{"formula": "bare Pt(111)", "case": "dichlorobis(cyclopentadienyl)hafnium adsorbed, 1.07 nm² cell", "xc": "r²SCAN+rVV10", "remark": "a lower, reacted state exists; its electronic state is in doubt", "change in the cell's dipole moment on adsorption (positive if its positive end points outward) [e Å]": 0.98, "change in work function on adsorption [eV]": -1.66, "zero-point correction to the adsorption energy [eV]": -0.01, "harmonic entropy of adsorption (250 °C, 1 bar) [J/(mol K)]": -196}
{"formula": "amorphous SiO2 surface with an OH density of 4.1 nm⁻²", "case": "MoOF4 adsorbed, surface cell area 1.45 nm²", "xc": "r²SCAN+rVV10", "remark": "one patch of a glass that a learned potential made; the slab has a lower form", "change in the cell's dipole moment on adsorption (positive if its positive end points outward) [e Å]": -0.25, "zero-point correction to the adsorption energy [eV]": 0.04, "harmonic entropy of adsorption (250 °C, 1 bar) [J/(mol K)]": -179}
{"formula": "amorphous Si3N4 with 4.3 F and 4.3 NH per nm²", "case": "HfCl4 adsorbed, 1.16 nm² cell", "xc": "r²SCAN+rVV10", "remark": "one patch of a glass that a learned potential made; the slab has a lower form", "change in the cell's dipole moment on adsorption (positive if its positive end points outward) [e Å]": -0.77, "zero-point correction to the adsorption energy [eV]": 0.03, "harmonic entropy of adsorption (250 °C, 1 bar) [J/(mol K)]": -171}
{"formula": "clean (100)-oriented TiN surface", "case": "(benzene)(1,3-cyclohexadiene)ruthenium adsorbed, surface cell area 1.16 nm²", "xc": "r²SCAN+rVV10", "remark": "the adsorbed molecule has a nearly broken bond", "change in the cell's dipole moment on adsorption (positive if its positive end points outward) [e Å]": -0.18, "change in work function on adsorption [eV]": 0.27, "zero-point correction to the adsorption energy [eV]": -0.04, "harmonic entropy of adsorption (250 °C, 1 bar) [J/(mol K)]": -203}
{"formula": "amorphous Al2O3 with 7.2 OH per nm²", "case": "bis(cyclopentadienyl)dihydridomolybdenum adsorbed, 1.11 nm² cell", "xc": "r²SCAN+rVV10", "remark": "one patch of a glass that a learned potential made; the slab has a lower form", "change in the cell's dipole moment on adsorption (positive if its positive end points outward) [e Å]": 0.59, "zero-point correction to the adsorption energy [eV]": 0.03, "harmonic entropy of adsorption (250 °C, 1 bar) [J/(mol K)]": -180}
{"formula": "bare W(110)", "case": "H2O adsorbed on a full inhibitor layer of butanal (bound by butanal → C4H7O* + ½ H2; 4.0 per nm²), 1.48 nm² cell", "xc": "r²SCAN+rVV10", "change in the cell's dipole moment on adsorption (positive if its positive end points outward) [e Å]": 0.06, "change in work function on adsorption [eV]": -0.07, "zero-point correction to the adsorption energy [eV]": 0.13, "harmonic entropy of adsorption (250 °C, 1 bar) [J/(mol K)]": -167}
{"formula": "bare Cu(111)", "case": "tetrakis(tert-butoxo)hafnium adsorbed, 1.48 nm² cell", "xc": "r²SCAN+rVV10", "change in the cell's dipole moment on adsorption (positive if its positive end points outward) [e Å]": 0.98, "change in work function on adsorption [eV]": -1.19, "zero-point correction to the adsorption energy [eV]": -0.03, "harmonic entropy of adsorption (250 °C, 1 bar) [J/(mol K)]": -271}
{"formula": "bare Ru(0001) surface", "case": "triethylaluminium adsorbed, surface cell area 1.01 nm²", "xc": "r²SCAN+rVV10", "change in the cell's dipole moment on adsorption (positive if its positive end points outward) [e Å]": 0.57, "change in work function on adsorption [eV]": -1.06, "zero-point correction to the adsorption energy [eV]": -0.04, "harmonic entropy of adsorption (250 °C, 1 bar) [J/(mol K)]": -218}